DFT results

| formula | case | theory | remark | result |
|---|---|---|---|---|
| substitutional Cl on the O site in amorphous In-Ga-O (In:Ga = 1:2) | at an O site originally bonded to Ga at 1.88 Å, Ga at 1.94 Å, Ga at 2.03 Å, Ga at 2.07 Å | DFT (r2SCAN) | a learned potential made the glass; not checked against measurements; one site in one model; includes a lasting rearrangement of the glass | reaction energy for filling the oxygen vacancy with ½Cl2 (charge state 0 → +1, Fermi level at the CBM, negative if favorable) -0.76 eV; reaction energy for filling the oxygen vacancy with ½Cl2 (charge state +2 → +1, Fermi level at the CBM, negative if favorable) -0.81 eV |
| sublimation 1/2 Hf2(C5H12N3)6Cl2(s) → HfC15ClH36N9(g) (C5H12N3 has SMILES CN(C)C(=[N-])N(C)C) | molecular crystal, space group P-1, 1 formula unit per primitive cell | r²SCAN+rVV10//rev-vdW-DF2 | the same calculation in rev-vdW-DF2 missed its lab check on differences between like compounds | magnitude of the static lattice energy (vibrations neglected) 221.8 kJ mol⁻¹; approximate solid-to-gas enthalpy change at 298 K (static energy change − 2RT) 216.9 kJ mol⁻¹ |
| gaseous RuI2(CO)3 | name: tricarbonyldiiodoruthenium | ωB97M-V//ωB97X-D3(BJ) | not checked against measurements; probably a little low, as the bonds to iodine come out too short | electron affinity (vertical) 2.52 eV; anion vertical electron detachment energy (VEDE) 3.19 eV |
| atomic F adsorbed on TiN(111), with a full layer of NH in the places of the next N | coverage 1.08 per nm² | rev-vdW-DF2 | an idealized termination; a bond of the surface opens | shortest adsorbate–surface F–Ti distance 1.80 angstrom |
| Sn-doped, O-deficient polar orthorhombic Pca2_1 HfO2 with Sn on 6.25% of cation sites and uncompensated vacancies on 1.56% of O sites | stress-free, one quasi-random Hf30Sn2O63 cell | r²SCAN+rVV10 | not checked against measurements | lattice parameter a 5.243 angstrom; cell parameter b 5.008 angstrom; lattice parameter c 5.054 angstrom |
| a free-standing (010) film of 6 cation layers cut from polar orthorhombic (Pca21) Hf0.5Zr0.5O2 | polar axis c, Hf and Zr in alternate planes, with 2 H2O taken up on each face per 27 Å² cell | r²SCAN+rVV10 | not checked against measurements; sensitive to the arrangement of H; the k-mesh can miss a band edge | mean IE of the two faces 7.03 eV; EA (average of both surfaces) 2.44 eV; calculated bandgap energy (counting any surface states) 4.59 eV |
| Ru(EtCp)2 adsorbed on fluorinated monoclinic ZrO2(-111), with 18.0 F per nm² | coverage 0.75 per nm², intact | rev-vdW-DF2//r²SCAN+rVV10 | not checked against measurements; the surface is metastable, as it has a lower form | ΔE_ads (negative means binding) -0.58 eV |
| amorphous ternary oxide containing indium and zinc in a mole ratio of 1 to 3 | H atom (of a hydroxyl; nearest O at 1.014 and 1.49 Å; its O has Zn at 1.97 Å (which has 4 O), Zn at 1.99 Å (5 O), Zn at 2.02 Å (3 O)) at interstitial H (charge -1; as a hydroxyl; nearest metals Zn at 2.2 Å, Zn at 2.3 Å, Zn at 2.4 Å, Zn at 2.6 Å and In at 2.8 Å) | LAK on r²SCAN geometries | such values missed their lab check, which had only other elements; a learned potential made the glass; it may ionize in a larger cell; metals trap two of the electrons, and in HSE06 such forms are almost never as stable as charge +1 | ²H C_Q 0.156 MHz; quadrupole asymmetry parameter η 0.07 |